With HISS + one-dimensional multiphonon theory with HSE06 coupling, we obtain for a Rh interstitial defect in hexagonal gallium mononitride (total magnetic moment 1 μB for q = +2 and 2 μB for q = +1) (remark: other routes probably dominate; depends on where the coupling is taken; such values missed their lab check badly, and real capture can be far faster) a direct multiphonon capture cross-section at 300 K (electron capture at charge +2) of 1.4e-19 cm². With r2SCAN + one-dimensional multiphonon theory with HSE06 coupling, we obtain for a Hg dopant on an Al site in wurtzite aluminium nitride [P6_3mc, #186] (total magnetic moment 1 μB for q = 0 and 0 μB for q = -1) (remark: from an extrapolated curve; other routes probably dominate; near or past the s-wave limit, so it only shows fast capture; such values missed their lab check badly, and real capture can be far faster) a direct multiphonon capture cross-section at 300 K (hole capture at charge -1) of 8.9e-14 cm². Calculations on a Ni interstitial defect in 4H-carborundum (spin-polarized, total moment 2 μB at charge state +2 and 1 μB at charge state +1, not the lowest-energy structure but a metastable one at charge state +1) with DD-r2SCAN + one-dimensional multiphonon theory with HSE06 coupling (remark: such values missed their lab check badly, and real capture can be far faster) yield a direct multiphonon capture cross-section at 300 K (hole capture at charge +1) of 5.3e-17 cm². With HSE06 + one-dimensional multiphonon theory, we obtain for a C interstitial defect in beta-trisilicon tetranitride [P6_3/m, #176] (total magnetic moment 0 μB for q = +2 and 1 μB for q = +1) (remark: such values missed their lab check badly, and real capture can be far faster) a direct multiphonon capture cross-section at 300 K (hole capture at charge +1) of 1.4e-18 cm², a direct multiphonon capture cross-section at 150 K (hole capture at charge +1) of 1.1e-19 cm², a direct multiphonon capture cross-section at 450 K (hole capture at charge +1) of 4.2e-18 cm², a direct multiphonon capture coefficient at 300 K (hole capture at charge +1) of 1.6e-11 cm³/s and an activation energy of the capture cross-section near 300 K (hole capture at charge +1) of 0.08 eV. With r2SCAN + one-dimensional multiphonon theory with HSE06 coupling, we obtain for a pair made of an O-site vacancy and a Sn dopant on an In site in indium gallium zinc oxide [P2/m, #10] (ordered cations, In-site coordination 6 O (2.19 Å mean) and O-site coordination 3 In + 1 Zn (2.12 Å mean), magnetic moment 1 μB at charge +2 and 0 μB at charge +1) (remark: one charge is never the lowest (negative U); the pair isn't bound at some charges; near or past the s-wave limit, so it only shows fast capture; such values missed their lab check badly, and real capture can be far faster) a direct multiphonon capture cross-section at 300 K (electron capture at charge +2) of 9.4e-12 cm². With HISS + one-dimensional multiphonon theory with HSE06 coupling, we obtain for an As dopant on a Si site in quartz (silicon(IV) oxide) [P3_221, #154] (total magnetic moment 1 μB for q = 0 and 0 μB for q = -1) (remark: one charge is never the lowest (negative U); such values missed their lab check badly, and real capture can be far faster) a direct multiphonon capture cross-section at 300 K (electron capture at charge 0) of 1.6e-18 cm². With HSE06 + one-dimensional multiphonon theory, we obtain for a B interstitial defect in monoclinic hafnium(IV) oxide [P2_1/c, #14] (spin-polarized, total moment 1 μB at charge state -2 and 0 μB at charge state -3, not the lowest-energy structure but a metastable one at charge state -3) (remark: one charge is never the lowest (negative U); such values missed their lab check badly, and real capture can be far faster) a direct multiphonon capture cross-section at 300 K (electron capture at charge -2) of 6.9e-19 cm², a direct multiphonon capture cross-section at 150 K (electron capture at charge -2) of 5.8e-20 cm², a direct multiphonon capture cross-section at 450 K (electron capture at charge -2) of 2e-18 cm², a direct multiphonon capture coefficient at 300 K (electron capture at charge -2) of 6.5e-12 cm³/s and an activation energy of the capture cross-section near 300 K (electron capture at charge -2) of 0.08 eV. Calculations on a Ga-site vacancy in beta-gallium sesquioxide [C2/m, #12] (Ga site in a shell of 4 O, mean radius 1.84 Å, charge states -1 and -2 with net moments of 2 μB and 1 μB respectively, the -2 state being metastable) with HISS + one-dimensional multiphonon theory with HSE06 coupling (remark: one charge is never the lowest (negative U); the host also self-traps holes; from an extrapolated curve; other routes probably dominate; such values missed their lab check badly, and real capture can be far faster) yield a direct multiphonon capture cross-section at 300 K (hole capture at charge -2) of 1.6e-18 cm². With DD-r2SCAN + one-dimensional multiphonon theory with HSE06 coupling, we obtain for a pair made of a Na interstitial defect and substitutional Pt in diamond cubic elemental silicon [Fd-3m, #227] (total magnetic moment 1 μB for q = +2 and 0 μB for q = +1) (remark: the spin is unsure; the pair isn't bound at some charges; the carrier changes its orbital on the way; such values missed their lab check badly, and real capture can be far faster) a direct multiphonon capture cross-section at 300 K (hole capture at charge +1) of 1.6e-16 cm². Calculations on a Pt dopant on a Ga site in CuAu-I ordered In0.5Ga0.5As [P-4m2, #115] (total magnetic moment 1 μB for q = 0 and 0 μB for q = -1) with r2SCAN + one-dimensional multiphonon theory with HSE06 coupling (remark: one charge would lose its carrier to a band; from an extrapolated curve; other routes probably dominate; such values missed their lab check badly, and real capture can be far faster) yield a direct multiphonon capture cross-section at 300 K (hole capture at charge -1) of 1.6e-15 cm². With DD-r2SCAN + one-dimensional multiphonon theory with HSE06 coupling, we obtain for a N dopant on an O site in zincite (zinc monoxide) (total magnetic moment 2 μB for q = +3 and 1 μB for q = +2) (remark: one charge is never the lowest (negative U); from an extrapolated curve; other routes probably dominate; such values missed their lab check badly, and real capture can be far faster) a direct multiphonon capture cross-section at 300 K (electron capture at charge +3) of 1.5e-15 cm². Calculations on substitutional Au in diamond-cubic germanium (total magnetic moment 0 μB for q = -1 and 1 μB for q = -2) with DD-r2SCAN + one-dimensional multiphonon theory with HSE06 coupling (remark: the spin is unsure; such values missed their lab check badly, and real capture can be far faster) yield a direct multiphonon capture cross-section at 300 K (electron capture at charge -1) of 3.5e-17 cm². Calculations on an Ir dopant on an In site in zinc blende indium monophosphide (total magnetic moment 0 μB for q = +2 and 1 μB for q = +1) with HSE06 + one-dimensional multiphonon theory (remark: such values missed their lab check badly, and real capture can be far faster) yield a direct multiphonon capture cross-section at 300 K (hole capture at charge +1) of 1.2e-15 cm², a direct multiphonon capture cross-section at 150 K (hole capture at charge +1) of 4.1e-16 cm², a direct multiphonon capture cross-section at 450 K (hole capture at charge +1) of 1.8e-15 cm², a direct multiphonon capture coefficient at 300 K (hole capture at charge +1) of 1.7e-08 cm³/s and an activation energy of the capture cross-section near 300 K (hole capture at charge +1) of 0.03 eV. Calculations on a vacancy of Al in alpha-Al2O3 [R-3c] (net spin 2 μB at charge -1 and 1 μB at charge -2, in a metastable form at charge -1) with HISS + one-dimensional multiphonon theory with HSE06 coupling (remark: from an extrapolated curve; near or past the s-wave limit, so it only shows fast capture; such values missed their lab check badly, and real capture can be far faster) yield a direct multiphonon capture cross-section at 300 K (hole capture at charge -2) of 3.8e-14 cm².